DFT results

## Hf2Zr3N5 (C2/m)
PET-OMat-S (machine-learned potential) results
volume: 12 Å^3/atom